Task: estimate the DFT-r2SCAN result for V3GeCN (P-3m1, no. 164).
Answer: E_f -0.73 eV per atom

Q: What does DFT-r2SCAN give for Zn2La6N (P21/c, no. 14)?
A: The mean atomic volume is 29.6 Å³/atom.